First-principles data

Formula  Symmetry  System  Theory  Result  experimental value
ScSbO4  Cmmm, #65  temperature: 300  r2SCAN meta-GGA  maximum directional lattice thermal conductivity at 300 K from the Boltzmann transport equation with r2SCAN 51.17 W/mK; Tr(κL)/3 of the isotopically pure material at 300 K (BTE, r2SCAN functional) 33.71 W/mK; fractional four-phonon contribution to the inverse lifetime of heat-carrying phonons at 300 K from Boltzmann transport theory at the r2SCAN level 3.4 %; phonon mean free path at 50% cumulative lattice thermal conductivity at 300 K (BTE, r2SCAN) 59.2 nm; κph,a (300 K, r2SCAN BTE) 29.65 W/mK; component of the lattice thermal conductivity tensor along b at 300 K (DFT-r2SCAN, BTE) 19.74 W/mK  -
MgZrN2  R-3m, #166  temperature: 300  r2SCAN meta-GGA  maximum directional lattice thermal conductivity at 300 K from the Boltzmann transport equation with r2SCAN 18.36 W/mK; Tr(κL)/3 of the isotopically pure material at 300 K (BTE, r2SCAN functional) 16.27 W/mK; fractional four-phonon contribution to the inverse lifetime of heat-carrying phonons at 300 K from Boltzmann transport theory at the r2SCAN level 6.0 %; phonon mean free path at 50% cumulative lattice thermal conductivity at 300 K (BTE, r2SCAN) 32.8 nm; κph,a (300 K, r2SCAN BTE) 18.36 W/mK; component of the lattice thermal conductivity tensor along b at 300 K (DFT-r2SCAN, BTE) 18.36 W/mK  -
CuSbTeSe  Pnma, #62  temperature: 300  r²SCAN+rVV10  maximum directional lattice thermal conductivity at 300 K from the Boltzmann transport equation with r2SCAN 2.39 W/mK; Tr(κL)/3 of the isotopically pure material at 300 K (BTE, r2SCAN functional) 1.79 W/mK; fractional four-phonon contribution to the inverse lifetime of heat-carrying phonons at 300 K from Boltzmann transport theory at the r2SCAN level 13.7 %; phonon mean free path at 50% cumulative lattice thermal conductivity at 300 K (BTE, r2SCAN) 51.6 nm; κph,a (300 K, r2SCAN BTE) 1.97 W/mK; component of the lattice thermal conductivity tensor along b at 300 K (DFT-r2SCAN, BTE) 2.39 W/mK  -
MgGaAlO4  Imma, #74  -  r2SCAN meta-GGA  maximum directional lattice thermal conductivity at 300 K from the Boltzmann transport equation with r2SCAN 27.56 W/mK  -
Mg5ZnSb4  Pm, #6  -  r2SCAN meta-GGA  maximum directional lattice thermal conductivity at 300 K from the Boltzmann transport equation with r2SCAN 1.23 W/mK  -
GaAl(BO3)2  R-3  temperature: 300, grain: 20  r2SCAN meta-GGA  maximum directional lattice thermal conductivity at 300 K from the Boltzmann transport equation with r2SCAN 21.27 W/mK; Tr(κL)/3 of the isotopically pure material at 300 K (BTE, r2SCAN functional) 21.12 W/mK; fractional four-phonon contribution to the inverse lifetime of heat-carrying phonons at 300 K from Boltzmann transport theory at the r2SCAN level 2.6 %; phonon mean free path at 50% cumulative lattice thermal conductivity at 300 K (BTE, r2SCAN) 53.8 nm; κph,a (300 K, r2SCAN BTE) 21.27 W/mK; component of the lattice thermal conductivity tensor along b at 300 K (DFT-r2SCAN, BTE) 21.27 W/mK  -
Cs2Pt3Se4  Fmmm, #69  -  r²SCAN+rVV10  maximum directional lattice thermal conductivity at 300 K from the Boltzmann transport equation with r2SCAN 2.89 W/mK  -
Sn3GeO8  Immm, #71  -  r2SCAN meta-GGA  maximum directional lattice thermal conductivity at 300 K from the Boltzmann transport equation with r2SCAN 34.53 W/mK; r2SCAN-calculated κph/CLTE at T = 300 K 5.92 MW/m  -
CaNiCo2O6  P-31m  temperature: 300  r²SCAN+rVV10  maximum directional lattice thermal conductivity at 300 K from the Boltzmann transport equation with r2SCAN 47.76 W/mK; Tr(κL)/3 of the isotopically pure material at 300 K (BTE, r2SCAN functional) 35.75 W/mK; fractional four-phonon contribution to the inverse lifetime of heat-carrying phonons at 300 K from Boltzmann transport theory at the r2SCAN level 4.7 %; phonon mean free path at 50% cumulative lattice thermal conductivity at 300 K (BTE, r2SCAN) 50.0 nm; κph,a (300 K, r2SCAN BTE) 47.76 W/mK; component of the lattice thermal conductivity tensor along b at 300 K (DFT-r2SCAN, BTE) 47.76 W/mK  -
YAlO3  Pnma  temperature: 300, grain: 20  r2SCAN meta-GGA  maximum directional lattice thermal conductivity at 300 K from the Boltzmann transport equation with r2SCAN 12.53 W/mK; Tr(κL)/3 of the isotopically pure material at 300 K (BTE, r2SCAN functional) 11.41 W/mK; fractional four-phonon contribution to the inverse lifetime of heat-carrying phonons at 300 K from Boltzmann transport theory at the r2SCAN level 3.1 %; phonon mean free path at 50% cumulative lattice thermal conductivity at 300 K (BTE, r2SCAN) 91.3 nm; κph,a (300 K, r2SCAN BTE) 11.72 W/mK; component of the lattice thermal conductivity tensor along b at 300 K (DFT-r2SCAN, BTE) 9.90 W/mK  thermal conductivity 11 W/(m K) (orthorhombic)
zircon-type TaBO4  -  temperature: 300  r2SCAN meta-GGA  maximum directional lattice thermal conductivity at 300 K from the Boltzmann transport equation with r2SCAN 52.07 W/mK; Tr(κL)/3 of the isotopically pure material at 300 K (BTE, r2SCAN functional) 46.35 W/mK; fractional four-phonon contribution to the inverse lifetime of heat-carrying phonons at 300 K from Boltzmann transport theory at the r2SCAN level 2.1 %; phonon mean free path at 50% cumulative lattice thermal conductivity at 300 K (BTE, r2SCAN) 187.3 nm; κph,a (300 K, r2SCAN BTE) 43.24 W/mK; component of the lattice thermal conductivity tensor along b at 300 K (DFT-r2SCAN, BTE) 43.24 W/mK  -
Ag2ZnGeTe4  I-4, #82  temperature: 300  r²SCAN+rVV10  maximum directional lattice thermal conductivity at 300 K from the Boltzmann transport equation with r2SCAN 1.26 W/mK; Tr(κL)/3 of the isotopically pure material at 300 K (BTE, r2SCAN functional) 1.24 W/mK; fractional four-phonon contribution to the inverse lifetime of heat-carrying phonons at 300 K from Boltzmann transport theory at the r2SCAN level 25.8 %; phonon mean free path at 50% cumulative lattice thermal conductivity at 300 K (BTE, r2SCAN) 43.2 nm; κph,a (300 K, r2SCAN BTE) 1.26 W/mK; component of the lattice thermal conductivity tensor along b at 300 K (DFT-r2SCAN, BTE) 1.26 W/mK  -
Sc3InS6  R3, #146  -  r2SCAN meta-GGA  maximum directional lattice thermal conductivity at 300 K from the Boltzmann transport equation with r2SCAN 3.15 W/mK  -
ThCoBi  F-43m  temperature: 300  r2SCAN meta-GGA  maximum directional lattice thermal conductivity at 300 K from the Boltzmann transport equation with r2SCAN 11.92 W/mK; Tr(κL)/3 of the isotopically pure material at 300 K (BTE, r2SCAN functional) 11.92 W/mK; fractional four-phonon contribution to the inverse lifetime of heat-carrying phonons at 300 K from Boltzmann transport theory at the r2SCAN level 13.0 %; phonon mean free path at 50% cumulative lattice thermal conductivity at 300 K (BTE, r2SCAN) 26.7 nm; κph,a (300 K, r2SCAN BTE) 11.92 W/mK; component of the lattice thermal conductivity tensor along b at 300 K (DFT-r2SCAN, BTE) 11.92 W/mK  -
ZnGa2TiN4  I-42m, #121  temperature: 300  r2SCAN meta-GGA  maximum directional lattice thermal conductivity at 300 K from the Boltzmann transport equation with r2SCAN 60.40 W/mK; Tr(κL)/3 of the isotopically pure material at 300 K (BTE, r2SCAN functional) 64.13 W/mK; fractional four-phonon contribution to the inverse lifetime of heat-carrying phonons at 300 K from Boltzmann transport theory at the r2SCAN level 3.7 %; phonon mean free path at 50% cumulative lattice thermal conductivity at 300 K (BTE, r2SCAN) 233.0 nm; κph,a (300 K, r2SCAN BTE) 60.40 W/mK; component of the lattice thermal conductivity tensor along b at 300 K (DFT-r2SCAN, BTE) 60.40 W/mK  -
Nd2MgSnO6  P21/c  -  r2SCAN meta-GGA  maximum directional lattice thermal conductivity at 300 K from the Boltzmann transport equation with r2SCAN 5.43 W/mK  -